Computed values

## one additional O atom incorporated in an amorphous TaB2 matrix, averaged over cells
DFT-r2SCAN results
remark: not checked against measurements; a saddle's energy may be too low, if the glass itself settled; one hop may have a higher saddle; an unconverged hop may be higher; a learned potential made the glass
zero-point correction to the activation energy of permeation (from triplet O2 gas): 0.03 eV